Simulation summary

Crystal, Symmetry, Case, Method, Remark, Result
monoclinic Sc2O3, -, "N-on-O substitution (N_O) (site 2 of 5), sublattice concentration 1/18", GGA-PBE, -, cell spin magnetic moment 1 μ_B; maximum site-projected spin moment 0.561 μ_B
orthorhombic LaTaO4, -, "Mo-on-Ta substitution (Mo_Ta), sublattice concentration 1/4", r²SCAN, -, cell spin magnetic moment 1 μ_B; maximum site-projected spin moment 0.425 μ_B
ZrTiS3Se, P3m1, "Sb substituting for Zr, 1 in 4", LDA, doubtful, cell spin magnetic moment 0.099 μ_B; maximum site-projected spin moment 0.012 μ_B
2H-SnS2, -, "Sb-on-Sn substitution (Sb_Sn), sublattice concentration 1/9", PBE+D3, doubtful, cell spin magnetic moment 0.316 μ_B; maximum site-projected spin moment 0.042 μ_B
HfZrS2Se2, P3m1, "P substituting for Se (next to 3 Hf), 1 in 8", PBE+D3(BJ), doubtful, cell spin magnetic moment 0.305 μ_B; maximum site-projected spin moment 0.053 μ_B
WMo3S4Se4, #156, "As-on-S substitution (As_S) (site 2 of 4), 25% As doping", LDA, doubtful, cell spin magnetic moment 0.008 μ_B; maximum site-projected spin moment 0.004 μ_B
Sc4AlInN6, #12, "neutral F at an interstitial site (F_i), 48-atom simulation cell", GGA-PBEsol, -, cell spin magnetic moment 1 μ_B; maximum site-projected spin moment 0.424 μ_B
Cu2GaAlO4, #164, "Cd-on-Ga substitution (Cd_Ga), sublattice concentration 1/4", revPBE, -, cell spin magnetic moment 0.997 μ_B; maximum site-projected spin moment 0.084 μ_B
GeSiN2O, Cm, "neutral Ge vacancy, 30-atom cell", RPBE, -, cell spin magnetic moment 4 μ_B; maximum site-projected spin moment 0.852 μ_B
Al7GaP4As4, #25, "neutral vacant P site (Va_P) (next to 3 Al and 1 Ga), 32-atom simulation cell", GGA-PBEsol, doubtful, cell spin magnetic moment 0.334 μ_B; maximum site-projected spin moment 0.041 μ_B
fluorite CaF2, -, "neutral vacant Ca site (Va_Ca), 24-atom simulation cell", GGA-PBE, -, cell spin magnetic moment 2 μ_B; maximum site-projected spin moment 0.179 μ_B
SiGe3N4O2, #1, "S-on-N substitution (S_N) (site 2 of 4), sublattice concentration 1/12", GGA-PBE, -, cell spin magnetic moment 0.925 μ_B; maximum site-projected spin moment 0.249 μ_B
SnGe3Si2N8, #160, "Al-on-Si substitution (Al_Si) (6-fold site), sublattice concentration 1/4", GGA-PBEsol, doubtful, cell spin magnetic moment 0.919 μ_B
rutile SnO2, P42/mnm, "neutral Sn vacancy, 24-atom cell", GGA-PBE, -, cell spin magnetic moment 3.993 μ_B; maximum site-projected spin moment 0.406 μ_B
SiGe2N4, I-42d, "Ga substituting for Ge, 1 in 8", r²SCAN, -, cell spin magnetic moment 0.999 μ_B; maximum site-projected spin moment 0.088 μ_B
MgSnO2, #6, "Al-on-Sn substitution (Al_Sn) (site 2 of 3), sublattice concentration 1/6", mBJ, -, cell spin magnetic moment 1 μ_B; maximum site-projected spin moment 0.297 μ_B